DFT results

DFT-HSE06 predicts that monoclinic Fr$_3$Rb$_2$Br$_5$ (C2/m) has a calculated min. direct gap of 5.17 eV, a calculated band gap including spin-orbit coupling of 4.93 eV and a calculated SOC-corrected minimum direct gap of 4.96 eV.
DFT-HSE06 predicts that C13H13N3O4 (Pc) has a calculated min. direct gap of 2.84 eV and a calculated band gap including spin-orbit coupling of 2.78 eV.
DFT-HSE06 gives tetragonal PbZrO$_4$ (I4$_1$/a) a calculated min. direct gap of 2.97 eV, a calculated band gap including spin-orbit coupling of 3.00 eV and a calculated SOC-corrected minimum direct gap of 3.00 eV.
DFT-r2SCAN gives Sr4PdIr2O9 (P1) a calculated min. direct gap of 0.57 eV and a calculated band gap including spin-orbit coupling of 0.66 eV.
DFT-HSE06 gives monoclinic RhH$_2$F$_6$ (C2/c) a calculated min. direct gap of 2.50 eV.
DFT-HSE06 predicts that Zn(NO3)2·2H2O (P21/c) has a calculated min. direct gap of 5.45 eV and a calculated band gap including spin-orbit coupling of 5.41 eV.
r2SCAN+rVV10 gives KAgS (Pnma) a calculated min. direct gap of 2.55 eV.
DFT-HSE06 predicts that SrZnOS (Pbca) has a calculated min. direct gap of 3.78 eV and a calculated band gap including spin-orbit coupling of 3.77 eV.
DFT-HSE06 gives sodium sulfate-II a calculated min. direct gap of 7.23 eV and a calculated band gap including spin-orbit coupling of 7.19 eV.
DFT-HSE06 gives triclinic C$_{11}$H$_7$ClO$_3$ (P$\bar{1}$) a calculated min. direct gap of 3.90 eV and a calculated band gap including spin-orbit coupling of 3.87 eV.
DFT-HSE06 gives tetragonal LiAg$_2$SbSe$_4$ (I$\bar{4}$) a calculated min. direct gap of 1.17 eV, a calculated band gap including spin-orbit coupling of 1.11 eV and a calculated SOC-corrected minimum direct gap of 1.11 eV.
DFT-HSE06 predicts that cubic PbSe$_2$ (lead diselenide) (Pa$\bar{3}$) has a calculated min. direct gap of 1.22 eV, a calculated band gap including spin-orbit coupling of 0.32 eV and a calculated SOC-corrected minimum direct gap of 0.32 eV.
DFT-HSE06 gives monoclinic Ti$_5$Te$_8$ (C2/m) a calculated min. direct gap of 0.22 eV.
DFT-HSE06 gives HfRhCa₂O₆ (P2₁/c, monoclinic) a calculated min. direct gap of 1.54 eV.
r2SCAN+U gives monoclinic KNaFeO$_3$ (C2/c) a calculated min. direct gap of 1.29 eV.
DFT-HSE06 predicts that rhombohedral Rb$_2$BaPu$_3$O$_{12}$ (R$\bar{3}$m) has a calculated min. direct gap of 2.83 eV.